compound	symmetry	theory	density of states within about 0.4 eV of the Fermi energy [states/eV per atom]
cubic BaZn	Pm-3m	DFT-HSE06	0.714